First-principles data

CaAs2O6 in C2/c, #15; r2SCAN; bulk modulus 46 GPa
Pb6Cu2S7 in R-3; r2SCAN; cell volume per atom 24.4 Å³/atom
HgMg23N16 in P1, #1; r2SCANh; cell volume per atom 12.3 Å³/atom
PdLa4O7 (100) in C2/m, #12; r2SCAN; surface energy σ 1.02 J m⁻²
ZnCu2SiO4 (103) in I-42d, #122; r2SCAN; surface energy σ 1.19 J m⁻²
Nb6Hf3C8 (11-22) in P-31m, #162; RPBE; energy of hydrogen adsorption with the revised Perdew–Burke–Ernzerhof (RPBE) functional -0.52 eV; energy of nitrogen adsorption with the revised Perdew–Burke–Ernzerhof (RPBE) functional -1.35 eV; difference in energy of adsorption (H minus N) at the GGA-RPBE level 0.83 eV
TiTa2W5In in P4/nmm; r2SCAN; cell volume per atom 17.2 Å³/atom
BiMgLi3Cs4Te3 (001) in C2/m, #12; HSE06, as a correction to r2SCAN+rVV10; HSE06 ionization potential 2.05 eV; hybrid-functional (HSE06) electron affinity at the most stable facet 0.04 eV
MnP-type cobalt arsenide; r2SCAN; G 87 GPa; Young's modulus 220 GPa
ecandrewsite (zinc metatitanate), (0001) surface plane; r2SCAN; ΔE_ads of undissociated CH4 at the r²SCAN level -0.16 eV
Pd6MgO8 in Fm-3m, #225; r2SCAN; cell volume per atom 14.0 Å³/atom
TaHfLaO6 in P312, #149; r2SCAN; magnetic moment per atom 0.00 Bohr magnetons per atom
CoSiTe in P21/c, #14; r2SCAN+rVV10; volumetric mass density 7.04 g/cc; decomposition energy (negative if stable) 163 meV per atom; atomisation energy per atom 4.26 eV atom⁻¹
NiFeSb6 in Pn-3, #201; r2SCAN; cell volume per atom 23.5 Å³/atom
ZnCa15O16 in I41/amd, #141; r2SCAN0; magnetic moment per atom 0.00 Bohr magnetons per atom
Nb3CuC2S2 in P3m1; r2SCAN; volumetric mass density 6.63 g/cc; decomposition energy (negative if stable) 51 meV per atom; atomisation energy per atom 6.32 eV atom⁻¹; N(E_F) 0.29 per eV per atom
MoSr3O6 in P21/c, #14; r2SCAN; volumetric mass density 5.14 g/cc; decomposition energy (negative if stable) 13 meV per atom; atomisation energy per atom 5.67 eV atom⁻¹
Y2Ca5O8 in C2/m, #12; HSE06; calculated smallest direct band-gap energy E_g,dir 5.57 eV
AuMnS2 in P63/mmc, #194; r2SCAN; G 18 GPa; Young's modulus 49 GPa
Ga3Bi2La3O12 in Ia-3d, #230; r2SCAN; ε_∞ (r2SCAN) 4.56
Al2AuLu in P4/mmm, #123; PBEsol; enthalpy of formation -0.54 eV atom⁻¹
La5ON4 in I4/m, (310) surface; r2SCAN+rVV10; surface energy σ 0.90 J m⁻²
Zn3Hf3N in Fd-3m, #227; r2SCAN; G 95 GPa; Young's modulus 235 GPa
ZnCd3Mg2O6 in C2/m, #12, start: HSE06; G₀W₀@HSE06; minimum direct energy gap E_g from HSE06-based G₀W₀ 3.31 eV; minimum direct gap minus fundamental gap (G0W0 on HSE06) 0.32 eV
La3Ca2Ge3 (0001) in P63/mcm, #193; PBEsol; surface energy σ 0.76 J m⁻²
AgNa4Cl6 in Cc, #9, neutral V(Ag), Ag-rich; r2SCAN+rVV10; formation energy E_f 2.57 eV
Mg9W12O2H2S24I4Cl12 in P3, #143; HSE06; calculated electronic band gap 2.22 eV
Hf4Cd5Mg3O16 in C2, #5; r2SCAN+rVV10; volumetric mass density 7.27 g/cc; atomisation energy per atom 5.72 eV atom⁻¹
OsTaO6 in Fm-3m, (100) surface; r2SCAN; H adsorption energy (r2SCAN) -0.89 eV
Ruddlesden-Popper barium orthostannate in I4/mmm, #139, K(Ba); r2SCAN, against HSE06's band edges; trap depth of the deepest defect level, relative to the nearest band edge 0.83 eV; acceptor level above the VBM 0.83 eV
Mg2NiRh in Fm-3m; r2SCAN; G 61 GPa; Young's modulus 155 GPa
BeAg2SiSe4 in Pc, #7; r2SCAN+rVV10; volumetric mass density 5.33 g/cc; decomposition energy (negative if stable) 24 meV per atom; atomisation energy per atom 3.69 eV atom⁻¹